First-principles data

compound & symmetry & system & method & remark & maximum zone-center phonon frequency (no LO-TO splitting) [cm⁻¹] \\
\hline
CaCoNiSi$_{2}$ & P4$_{2}$/mmc & - & MACE-MPA-0 (machine-learned potential) & without LO-TO splitting & 310 \\
ordered TiGa$_{0.5}$Al$_{1.5}$ & R-3m & - & HSE06 hybrid DFT & without LO-TO splitting & 549 \\
ZnIn$_{2}$SnN$_{4}$ & Pm & - & PET-MAD-S 1.6 (machine-learned potential) & without LO-TO splitting & 626 \\
Fe$_{3}$Pt$_{2}$Ni$_{3}$ & R3m & - & PET-OMat-S (machine-learned potential) & without LO-TO splitting & 290 \\
ordered Al$_{2}$Te$_{0.5}$Se$_{2.5}$ & C2 & - & MACE-MPA-0 (machine-learned potential) & without LO-TO splitting & 318 \\
C7H8Se & P21 & at 2 GPa & r2SCAN+D3(BJ) & without LO-TO splitting & 3229 \\
RbSeO$_{4}$F & P-1 & - & SevenNet-l3i5 (machine-learned potential) & without LO-TO splitting & 914 \\
Ru$_{4}$Rh$_{3}$Co & Pm & - & MACE-MPA-0 (machine-learned potential) & without LO-TO splitting & 237 \\
Fe$_{3}$PtPdNi$_{7}$ & Pmmm & - & EAM (force field) & without LO-TO splitting & 303 \\
HfGeS$_{4}$ & I4$_{1}$/a & - & SevenNet-l3i5 (machine-learned potential) & without LO-TO splitting & 361 \\
C$_{8}$H$_{18}$N$_{2}$O$_{4}$ & C2/m & pressurized to 2 GPa & r2SCAN+D3(BJ) & without LO-TO splitting & 3162 \\
MgTiGa$_{2}$ & P4/mmm & - & DFT (PBEsol) & without LO-TO splitting & 325 \\
Hf$_{2}$Ti$_{2}$BiSb & I4mm & - & SevenNet-0 (machine-learned potential) & without LO-TO splitting & 228 \\
SrCd$_{5}$Se$_{6}$ & C2/m & - & PET-OMat-S (machine-learned potential) & without LO-TO splitting & 164 \\
InTeF & P-1 & - & PET-MAD-S 1.6+D3(BJ) (machine-learned potential) & without LO-TO splitting & 416 \\
YSe (yttrium monoselenide) & Fm-3m & lattice fixed to that of YPo & SOGGA11 & without LO-TO splitting & 104 \\